DFT results

- ThRaSbS in P4/nmm, No. 129: r2SCAN+rVV10 shear modulus 30 GPa, Young's modulus 77 GPa
- UB6O12 in R-3, No. 148: r2SCAN formation energy -2.6 eV/atom
- SrB2O3F2 in P31m, No. 157: r2SCAN net magnetic moment 0.0 μB/atom
- Bi4Mn7Hf4 in P-3m1, No. 164: r2SCAN net magnetic moment 0.0 μB/atom
- Al6Mg9Na8SiP16 in P1, No. 1: r2SCAN formation energy -0.8 eV/atom
- BaDyCuSe3 in Cmcm: HSE06 (remark: 4f levels left out) calculated least direct gap 2.03 eV, calculated band gap with spin-orbit coupling 1.67 eV
- RhTaO4 in Pnc2: r2SCAN volume 11 Å³/atom
- Y4ON in P21/m, No. 11, (001) face: PET-MAD, on structures that it relaxed and DFT didn't (remark: on the first side of (001), next to Y) barrier to splitting adsorbed NH3 by a learned potential, which relaxed the structures 0.66 eV, transition-state energy for splitting NH3 by a learned potential, which relaxed the structures -0.36 eV, energy of NH3's fragments side by side by a learned potential, which relaxed the structures -2.88 eV
- RbGe2SiP3 in Pmc21: HSEsol calculated least direct gap 2.17 eV, calculated band gap with spin-orbit coupling 2.17 eV, density 3.27 g/cm³, energy above competing phases 3 meV/atom
- Ti2GaAl4Ge in C2/m, (31-2) surface: PBEsol work function 4.2 eV
- HfMg16Si7O32 in P-43m, No. 215: r2SCAN0 calculated band gap 8.4 eV
- VMg3O4 in Pm-3m, No. 221, H_i center: r2SCAN+U binding energy of one added H atom -2.51 eV, volume that one added H atom takes up 3.8 Å³, change of the cell's net moment with one H atom added 1 μB
- Sr3BaTe2Se2 in P4/nmm, No. 129: r2SCAN+rVV10 calculated band gap 1.8 eV
- HfSc2Ge4Se9 in P-1, No. 2: r2SCAN+rVV10 bulk modulus 42 GPa
- FeSi in Pm-3m, (110) surface: RPBE adsorption energy of C by RPBE 2.80 eV, adsorption energy of O by RPBE -0.18 eV, adsorption energy of C less that of O by RPBE 2.98 eV
- SiC in P63, element: C: r2SCAN, initial state alone mean initial-state estimate of the C 1s binding energy 281.80 eV, range of the initial-state estimates of C 1s over the sites 0.27 eV
- B6AsP5 in C222, No. 21, (110) face: r2SCAN ionization energy 5.6 eV
- Mg2Te3O8 in C2/c, No. 15: r2SCAN static dielectric constant 15
- Al8Cu3Co5 in Pm-3m, No. 221: r2SCAN net magnetic moment 0.1 μB/atom
- Mo2La3N6 in I4/mmm, No. 139, (101) face: r2SCAN work function 3.0 eV
- BeRb2GeTe2Se2 in C2/c, No. 15: r2SCAN+rVV10 shear modulus 7 GPa, Young's modulus 18 GPa
- AlGa2BaLiN4 in P42/m, No. 84: r2SCAN+rVV10 shear modulus 85 GPa, Young's modulus 210 GPa
- beryllium sulphide in Pnma, No. 62: rev-vdW-DF2 density 2.22 g/cm³, energy above competing phases 125 meV/atom; vs experimental value: BeS (ZnS type, F-43m): density 2.36 g/cm³
- Ta3Zr2ScC6 in C2/m, No. 12, slab: large: r2SCAN adsorption energy of H by r2SCAN -0.35 eV, adsorption energy of S by r2SCAN -1.15 eV, adsorption energy of H less that of S by r2SCAN 0.81 eV